Simulation summary

We ran r²SCAN on the Rh adatom on Al/Rh-terminated CsCl-type RhAl(211) (ideal cut) (remark: this method missed its lab check on pure metals' adatoms; a lower path may exist; uses lower magnetic states in which it wasn't relaxed; this ideal face wouldn't be stable in equilibrium) and found that its migration barrier (across [01-1]) is 2.30 eV and its activation energy of diffusion, formation plus migration (across [01-1], stoichiometric crystal at 300 °C) is 3.45 eV.

When gaseous TaCl5(C2H4) (name: pentachloro(ethylene)tantalum) is calculated with PBE0-D3(BJ)//ωB97X-D3(BJ) (remark: not checked against measurements), the vertical ionization energy is 10.29 eV, the adiabatic ionization energy (the cation is rearranged) is 9.11 eV, the vertical electron affinity is 2.22 eV, the adiabatic electron affinity is 2.71 eV and the anion vertical detachment energy is 3.32 eV.

We ran ωB97M-V//ωB97X-D3(BJ) on gaseous MoO2Me (name: methyldioxomolybdenum) (remark: not checked against measurements; a ground state's spin is unsure) and found that its adiabatic electron affinity is 1.99 eV and its anion vertical detachment energy is 2.58 eV.

When the band of the antisymmetric C-H stretch of CH3 bonded to C (6 modes per cell) at the reacting site after the step N-H* + Hf(NEtMe)4 → N-Hf(NEtMe)3* + HNEtMe on β-Si₃N₄(0001) with 6.0 NH₂/nm² and 6.0 NH/nm² (1.5 nm² cell) is calculated with PBEsol (remark: the product may have lower forms), the mean length of the stretching bonds is 1.104 Å.

When F incorporated on the O sublattice paired with N incorporated on the O sublattice in sapphire (Al₂O₃) (in its lowest form at each charge) is calculated with DD-r2SCAN (remark: not checked against measurements), the lowest principal value of the elastic dipole (positive if it expands the crystal) (charge 0) is 3.9 eV, the middle principal value of the elastic dipole (positive if it expands the crystal) (charge 0) is 6.9 eV and the highest principal value of the elastic dipole (positive if it expands the crystal) (charge 0) is 8.9 eV.

We ran ωB97M-V without VV10//ωB97X-D3(BJ) on gaseous Rh(CO)2 (name: dicarbonylrhodium) and found that its dipole moment is 2.61 D.

We ran r2SCAN-D4//ωB97X-D3(BJ) on the gas-phase dissociative electron attachment e⁻ + CHF2CF2 → CHF2 + CF2⁻ (parent molecule: 1,1,2,2-tetrafluoroethyl radical) (remark: not checked against measurements) and found that its thermochemical threshold energy at 0 K is 2.04 eV.

We ran HSE06 on an interstitial O2 molecule in amorphous In-Zn oxide (In:Zn = 2:1) (at a site beside a void where it rests at charge 0 as a triplet O2 molecule, with O bonded to Zn at 2.33 Å, and O bonded to Zn at 2.35 Å, Fermi level at the conduction band minimum, against O2 gas) (remark: a learned potential made the glass; not checked against measurements, and a related check on crystals missed; without dispersion; one site in one model) and found that its formation energy (charge 0) is 1.32 eV.